Task: estimate the r²SCAN result for hexagonal copper monosulfide(0001) (22.0 Å thin film) (remark: doubtful: it includes the strain energy of another functional's geometry).
Answer: E_surf 0.7 J/m2

Task: estimate the PBEsol result for the (010) surface of Sc3AlN4 [P21/m] (6.2 Å film).
Answer: calculated minimum direct band gap 1.369 eV

Task: estimate the PBEsol result for ordered TaAs₀.₅P₀.₅ [P6̄m2].
Answer: lowest Γ-point phonon frequency excluding acoustic modes (imaginary reported as negative) 154.6 1/cm

Q: What does PBE+D3(BJ) give for a freestanding sheet of SnSSe [Cm] (2 monolayers) (remark: doubtful)?
A: The IP is 6.1 eV.

Q: What does r²SCAN give for Hg at the Ga position (site 1 of 3) in In₂Ga₅P₇ [Imm2] (doped with 10% mercury) (remark: doubtful)?
A: The net magnetic moment of the simulation cell (spin only) is 0.407 μ_B and the largest local spin magnetic moment μ_spin is 0.047 μ_B.

Q: What does MACE-MPA-0 (machine-learned potential) give for Ba₂NbSnO₆ [P4/mmm]?
A: The V/N is 15 Å³/atom.

Task: estimate the PBEsol result for Cr₄MnVO₈ [F4̄3m] (remark: not the ground state; doubtful).
Answer: density of states N(E) averaged over approximately EF ± 0.4 eV 0.325 states/eV per atom and spin polarisation of the electronic states near the Fermi level 13.62 %

Q: What does PET-OMAD-S (machine-learned potential) give for orthorhombic copper germanium selenide(100) (8.0 Å thin film)?
A: The E_surf is 0.3 J/m2.

Q: What does PBEsol give for ordered Cs₀.₂₅K₀.₇₅F [Pm3̄m] (remark: doubtful)?
A: The hole effective mass (harmonic mean over directions) is 1.298 mₑ.

Q: What does r²SCAN give for ThPt₂Si₂(100) [P4/nmm] (4.3 Å thin film)?
A: The E_surf is 1.5 J/m2.

Q: What does PBE give for Se substituting for As (site 2 of 3) in Ga5P2As3 [Cm] (1 in 9) (remark: doubtful)?
A: The substitutional energy is 0.3 eV.

Q: What does r²SCAN give for neutral interstitial H in YScInN₃ [P3m1] (supercell size: 24 atoms, reference: pure elements)?
A: The formation enthalpy is 1.4 eV.

Task: estimate the LDA result for the (001) surface of Na4OBr2 [I4/mmm] (21.8 Å film).
Answer: calculated energy gap 2.1 eV

Q: What does PW91 give for IrSbS(100) [Pmn2₁] (9.6 Å thin film)?
A: The calculated energy gap is 0.0 eV.

Q: What does LDA give for Ga₈P₇N [Fm3̄m] (remark: doubtful: it includes the strain energy of another functional's geometry)?
A: The GaN–GaP mixing energy (Fm3̄m endmembers as reference) is 93.77 meV/atom.

Q: What does PET-OMat-S (machine-learned potential) give for Mn at the Sc position in ordered Sc₀.₈In₀.₂N [I4/m] (1 of 12 replaced)?
A: The substitutional energy is 4.0 eV.

Task: estimate the PBEsol result for PrSbTe [P4/nmm].
Answer: enthalpy of formation -1.2 eV atom⁻¹

Q: What does RPBE give for B at the N position (next to 4 Nb and 2 Ti) in TiNbCN [I4̄m2] (doped with 25% boron)?
A: The density of states N(E) averaged over approximately EF ± 0.4 eV is 0.329 states/eV per atom.

Task: estimate the PBEsol result for tungsten digermanide(110) [I4/mmm] (7.0 Å thin film).
Answer: calculated energy gap 0.0 eV

Task: estimate the PBEsol result for the (11-20) surface of Si2GeSn [R3m] (6.1 Å film, hydrogen-capped).
Answer: calculated minimum direct band gap 1.354 eV

Q: What does PET-MAD-S 1.6 (machine-learned potential) give for Sn₂PbSiGe₄ [Pm]?
A: The bulk modulus is 53 GPa.

Q: What does r²SCAN give for InVO₃ [Pnma]?
A: The density of states N(E) averaged over approximately EF ± 0.4 eV is 0.331 states/eV per atom, the spin polarisation of the electronic states near the Fermi level is 97.70 % and the largest local spin magnetic moment μ_spin is 1.511 μ_B.

Task: estimate the PET-MAD-S 1.6 (machine-learned potential) result for IrPtSi₂ [P2₁/m].
Answer: arithmetic mean of the Voigt and Reuss shear moduli 96.17 GPa, Young's modulus (Voigt–Reuss–Hill average) 243.8 GPa, Poisson's ratio νH in the Hill approximation 0.268, polycrystalline longitudinal elastic wave velocity vl 4.926 km s⁻¹, shear sound speed (polycrystalline) 2.774 km s⁻¹ and Debye temperature derived from elastic moduli 374.8 K

Task: estimate the PBEsol result for alpha-Ta5Si3 [I4/mcm].
Answer: density of states N(E) averaged over approximately EF ± 0.4 eV 0.374 states/eV per atom

Task: estimate the PET-OMat-S (machine-learned potential) result for a neutral Ti-on-Al antisite in γ-TiAl [P4/mmm] (32-atom cell, Ti-rich).
Answer: formation enthalpy 0.0 eV

Q: What does PBE give for the (11-20) surface of InAuCuSb [P3m1] (4.3 Å film)?
A: The E_surf is 0.6 J/m2.

Task: estimate the PBE+D3 result for a neutral Sn-on-Ge antisite in ordered Sn₀.₅Ge₀.₂₅Si₀.₂₅ [R3m] (supercell size: 28 atoms, reference: pure elements) (remark: doubtful: it includes the strain energy of another functional's geometry).
Answer: formation enthalpy 0.3 eV

Task: estimate the PBE+D3 result for ordered In₀.₅Ga₀.₅Se [P3̄m1].
Answer: calculated minimum direct band gap 0.423 eV

Task: estimate the LDA result for W at the Mo position in a sheet of molybdenum ditelluride (1 of 12 replaced).
Answer: electron affinity χ 3.9 eV

Task: estimate the LDA+U result for Cr at the Mn position in MgMnO₂ [C2/m] (1 of 8 replaced).
Answer: calculated largest gap near EF 1.128 eV and calculated energy of the lowest unoccupied state relative to the highest occupied state 0.779 eV

Q: What does PW91 give for a (110) film of Ga2Cu (about 10 Å thick)?
A: The vacuum work function is 4.5 eV.

Task: estimate the PBEsol result for a neutral single vacancy in silicon [I4₁/amd] (in-plane strain: -0.8% biaxial, plane: (001), cell size: 32 atoms, μi = μi(pure element)).
Answer: formation enthalpy 3.3 eV
In experiments on Si (Fd-3m), the vacancy formation energy is 3.6 eV (EPR).